formula; symmetry; functional; result
Na2SnGeO5; P4/nmm, no. 129; DFT-r2SCAN; "Sn 5s electron count per atom (filled states) 0.7; centroid of the occupied Sn 5s PDOS (E_VBM = 0) -6.02 eV; Sn 5p electron count per atom (filled states) 0.9; centroid of the occupied Sn 5p PDOS (E_VBM = 0) -3.27 eV; Ge 4s electron count per atom (filled states) 0.5; centroid of the occupied Ge 4s PDOS (E_VBM = 0) -6.98 eV"
BiScF6 (bismuth scandium fluoride); R-3, no. 148; DFT-r2SCAN; "F 2p electron count per atom (filled states) 5.6; centroid of the occupied F 2p PDOS (E_VBM = 0) -2.54 eV"
AgCuPO4; P21/c; DFT-r2SCAN; "Ag 4d electron count per atom (filled states) 9.9; centroid of the occupied Ag 4d PDOS (E_VBM = 0) -1.43 eV; Cu 3d electron count per atom (filled states) 9.2; centroid of the occupied Cu 3d PDOS (E_VBM = 0) -2.45 eV; P 3p electron count per atom (filled states) 1.1; centroid of the occupied P 3p PDOS (E_VBM = 0) -6.22 eV"
Na2CePaS4 (sodium cerium protactinium sulfide); P2/m, no. 10; DFT-r2SCAN; "S 3p electron count per atom (filled states) 4.7; barycentre of the filled part of the S 3p band referenced to the Fermi energy -4.17 eV"
LaSc2Ni9; R-3m; DFT-r2SCAN; "La 5d electron count per atom (filled states) 2.7; barycentre of the filled part of the La 5d band referenced to the Fermi energy -2.92 eV; La 4f electron count per atom (filled states) 0.3; barycentre of the filled part of the La 4f band referenced to the Fermi energy -1.91 eV; Sc 3d electron count per atom (filled states) 1.9; barycentre of the filled part of the Sc 3d band referenced to the Fermi energy -2.39 eV"
CoAm2(SO4)2(TeO3)2; P-1, no. 2; r2SCAN+U; "Co 3d electron count per atom (filled states) 7.2; centroid of the occupied Co 3d PDOS (E_VBM = 0) -3.21 eV; Am 6d electron count per atom (filled states) 1.1; centroid of the occupied Am 6d PDOS (E_VBM = 0) -5.14 eV; Am 5f electron count per atom (filled states) 6.2; centroid of the occupied Am 5f PDOS (E_VBM = 0) -0.58 eV"
LaSc2Zn6; P6/mmm; DFT-r2SCAN; "Zn 3d electron count per atom (filled states) 9.9; barycentre of the filled part of the Zn 3d band referenced to the Fermi energy -7.34 eV"
intermetallic ScHfZr; I4mm, no. 107; DFT-r2SCAN; "Sc 3d electron count per atom (filled states) 1.8; barycentre of the filled part of the Sc 3d band referenced to the Fermi energy -0.98 eV; Hf 5d electron count per atom (filled states) 3.1; barycentre of the filled part of the Hf 5d band referenced to the Fermi energy -1.42 eV; Zr 4d electron count per atom (filled states) 3.2; barycentre of the filled part of the Zr 4d band referenced to the Fermi energy -1.36 eV"
intermetallic Mn3Ni3Sn2; R3m, no. 160; DFT-r2SCAN; "Mn 3d electron count per atom (filled states) 5.6; barycentre of the filled part of the Mn 3d band referenced to the Fermi energy -3.27 eV; Ni 3d electron count per atom (filled states) 9.0; barycentre of the filled part of the Ni 3d band referenced to the Fermi energy -1.93 eV; Sn 5s electron count per atom (filled states) 1.5; barycentre of the filled part of the Sn 5s band referenced to the Fermi energy -8.75 eV"
RuBi4I2 (ruthenium bismuth iodide); I4/m, no. 87; r2SCAN+rVV10; "I 5p electron count per atom (filled states) 5.3; centroid of the occupied I 5p PDOS (E_VBM = 0) -2.33 eV"
intermetallic TiNiRhIn; F-43m, no. 216; DFT-r2SCAN; "Ti 3d electron count per atom (filled states) 2.8; barycentre of the filled part of the Ti 3d band referenced to the Fermi energy -2.35 eV; Ni 3d electron count per atom (filled states) 8.8; barycentre of the filled part of the Ni 3d band referenced to the Fermi energy -2.27 eV; Rh 4d electron count per atom (filled states) 8.4; barycentre of the filled part of the Rh 4d band referenced to the Fermi energy -3.01 eV"
FrNiNbO2F4; C2, no. 5; r2SCAN+U; "F 2p electron count per atom (filled states) 5.7; centroid of the occupied F 2p PDOS (E_VBM = 0) -3.39 eV"
CaRu2SiAs; I4mm, no. 107; DFT-r2SCAN; "As 4p electron count per atom (filled states) 3.6; barycentre of the filled part of the As 4p band referenced to the Fermi energy -4.43 eV"
intermetallic YMg4Cu; Pmma, no. 51; DFT-r2SCAN; "Y 4d electron count per atom (filled states) 2.6; barycentre of the filled part of the Y 4d band referenced to the Fermi energy -1.26 eV; Cu 3d electron count per atom (filled states) 9.8; barycentre of the filled part of the Cu 3d band referenced to the Fermi energy -3.34 eV"
intermetallic MgRu2Sn; P4/mmm, no. 123; DFT-r2SCAN; "Ru 4d electron count per atom (filled states) 7.8; barycentre of the filled part of the Ru 4d band referenced to the Fermi energy -1.69 eV; Sn 5s electron count per atom (filled states) 1.2; barycentre of the filled part of the Sn 5s band referenced to the Fermi energy -8.27 eV; Sn 5p electron count per atom (filled states) 2.7; barycentre of the filled part of the Sn 5p band referenced to the Fermi energy -3.74 eV"
Na2V(SO4)F3; P-1, no. 2; r2SCAN+U; "F 2p electron count per atom (filled states) 5.7; centroid of the occupied F 2p PDOS (E_VBM = 0) -4.68 eV"
intermetallic Zr2PdAu; Pmc21, no. 26; DFT-r2SCAN; "Zr 4d electron count per atom (filled states) 3.0; barycentre of the filled part of the Zr 4d band referenced to the Fermi energy -2.22 eV; Pd 4d electron count per atom (filled states) 9.1; barycentre of the filled part of the Pd 4d band referenced to the Fermi energy -3.86 eV; Au 5d electron count per atom (filled states) 9.4; barycentre of the filled part of the Au 5d band referenced to the Fermi energy -5.69 eV"
intermetallic YbNiGa2; Cmcm, no. 63; DFT-r2SCAN; "Ga 4s electron count per atom (filled states) 1.0; barycentre of the filled part of the Ga 4s band referenced to the Fermi energy -6.61 eV; Ga 4p electron count per atom (filled states) 2.2; barycentre of the filled part of the Ga 4p band referenced to the Fermi energy -2.99 eV"
Tl3TiF6; Immm; r2SCAN+U; "Tl 6s electron count per atom (filled states) 1.8; centroid of the occupied Tl 6s PDOS (E_VBM = 0) -5.26 eV; Tl 6p electron count per atom (filled states) 0.4; centroid of the occupied Tl 6p PDOS (E_VBM = 0) -5.99 eV; Ti 3d electron count per atom (filled states) 2.0; centroid of the occupied Ti 3d PDOS (E_VBM = 0) -3.65 eV"
LaMgGaGe2 (lanthanum magnesium gallium germanide); P3m1, no. 156; DFT-r2SCAN; "Ga 4p electron count per atom (filled states) 2.0; barycentre of the filled part of the Ga 4p band referenced to the Fermi energy -3.93 eV; Ge 4s electron count per atom (filled states) 1.4; barycentre of the filled part of the Ge 4s band referenced to the Fermi energy -8.57 eV; Ge 4p electron count per atom (filled states) 3.3; barycentre of the filled part of the Ge 4p band referenced to the Fermi energy -2.38 eV"
Cs2AuNbS4 (cesium gold niobium sulfide); Fddd, no. 70; r2SCAN+rVV10; "Cs 5p electron count per atom (filled states) 6.0; centroid of the occupied Cs 5p PDOS (E_VBM = 0) -8.27 eV; Au 5d electron count per atom (filled states) 9.5; centroid of the occupied Au 5d PDOS (E_VBM = 0) -3.78 eV; Nb 4d electron count per atom (filled states) 4.0; S 3p electron count per atom (filled states) 4.7"
Sc2Ni3PtGa2; P3m1; DFT-r2SCAN; "Ga 4s electron count per atom (filled states) 1.3; barycentre of the filled part of the Ga 4s band referenced to the Fermi energy -7.05 eV; Ga 4p electron count per atom (filled states) 2.5; barycentre of the filled part of the Ga 4p band referenced to the Fermi energy -3.31 eV"
Tl2AgVSe4; Fddd; r2SCAN+rVV10; "Tl 6s electron count per atom (filled states) 1.9; centroid of the occupied Tl 6s PDOS (E_VBM = 0) -4.41 eV; Tl 6p electron count per atom (filled states) 1.0; Ag 4d electron count per atom (filled states) 9.7; centroid of the occupied Ag 4d PDOS (E_VBM = 0) -3.88 eV; V 3d electron count per atom (filled states) 3.8"
Pu3O5N; C2/c; r2SCAN+U; "O 2p electron count per atom (filled states) 4.7; barycentre of the filled part of the O 2p band referenced to the Fermi energy -3.41 eV"
intermetallic Ca2GaBi4; I4/mmm, no. 139; r2SCAN+rVV10; "Ga 4s electron count per atom (filled states) 1.8; barycentre of the filled part of the Ga 4s band referenced to the Fermi energy -5.20 eV; Ga 4p electron count per atom (filled states) 1.9; Bi 6s electron count per atom (filled states) 1.8; barycentre of the filled part of the Bi 6s band referenced to the Fermi energy -10.85 eV; Bi 6p electron count per atom (filled states) 3.6"
K2PbSnTe4 (potassium lead tin telluride); I-42m, no. 121; r2SCAN+rVV10; "K 3p electron count per atom (filled states) 6.0; centroid of the occupied K 3p PDOS (E_VBM = 0) -14.26 eV; Pb 6s electron count per atom (filled states) 2.0; centroid of the occupied Pb 6s PDOS (E_VBM = 0) -7.85 eV; Pb 6p electron count per atom (filled states) 1.8; Sn 5s electron count per atom (filled states) 1.4"
CsAuCl4; C2/c; r2SCAN+rVV10; "Cs 5p electron count per atom (filled states) 6.0; centroid of the occupied Cs 5p PDOS (E_VBM = 0) -5.95 eV; Au 5d electron count per atom (filled states) 9.0; centroid of the occupied Au 5d PDOS (E_VBM = 0) -3.54 eV; Cl 3p electron count per atom (filled states) 5.4; centroid of the occupied Cl 3p PDOS (E_VBM = 0) -1.52 eV"
intermetallic Ca4Ga2Sn5; P2/m, no. 10; DFT-r2SCAN; "Ga 4s electron count per atom (filled states) 1.3; barycentre of the filled part of the Ga 4s band referenced to the Fermi energy -6.20 eV; Ga 4p electron count per atom (filled states) 2.5; barycentre of the filled part of the Ga 4p band referenced to the Fermi energy -2.69 eV; Sn 5s electron count per atom (filled states) 1.6; barycentre of the filled part of the Sn 5s band referenced to the Fermi energy -7.13 eV"
TiFe3C (titanium iron carbide); Pm-3m, no. 221; DFT-r2SCAN; "Ti 3d electron count per atom (filled states) 2.8; barycentre of the filled part of the Ti 3d band referenced to the Fermi energy -1.85 eV; Fe 3d electron count per atom (filled states) 6.7; barycentre of the filled part of the Fe 3d band referenced to the Fermi energy -2.43 eV; C 2p electron count per atom (filled states) 3.6; barycentre of the filled part of the C 2p band referenced to the Fermi energy -5.30 eV"
Cu6InAl; Pmm2; DFT-r2SCAN; "Cu 3d electron count per atom (filled states) 9.8; barycentre of the filled part of the Cu 3d band referenced to the Fermi energy -3.36 eV; In 5s electron count per atom (filled states) 1.3; barycentre of the filled part of the In 5s band referenced to the Fermi energy -6.64 eV; In 5p electron count per atom (filled states) 2.8; barycentre of the filled part of the In 5p band referenced to the Fermi energy -3.86 eV"
TiSnSb (titanium tin antimonide); Fddd, no. 70; DFT-r2SCAN; "Sb 5s electron count per atom (filled states) 1.7; barycentre of the filled part of the Sb 5s band referenced to the Fermi energy -9.22 eV; Sb 5p electron count per atom (filled states) 3.4; barycentre of the filled part of the Sb 5p band referenced to the Fermi energy -2.95 eV"
intermetallic RhBi2; C2/m, no. 12; r2SCAN+rVV10; "Rh 4d electron count per atom (filled states) 8.4; barycentre of the filled part of the Rh 4d band referenced to the Fermi energy -2.56 eV; Bi 6s electron count per atom (filled states) 1.8; barycentre of the filled part of the Bi 6s band referenced to the Fermi energy -10.94 eV; Bi 6p electron count per atom (filled states) 3.0; barycentre of the filled part of the Bi 6p band referenced to the Fermi energy -3.07 eV"